First-principles data

| compound | method | remark | result |
|---|---|---|---|
| crystalline Al3Hf on amorphous ZrO2 with 2 O/nm² between them | r2SCAN with HSE06 band edges | a learned potential made the glass; doubtful | ΦBp 4.301 eV |
| monolayer h-BN on Nb(110) | r2SCAN+rVV10 | - | work of separation without relaxation 0.963 J/m2; interfacial separation d_int 2.453 angstrom; WF of the contact 4.678 eV; ΔE_vac on adding the sheet -1.392 eV |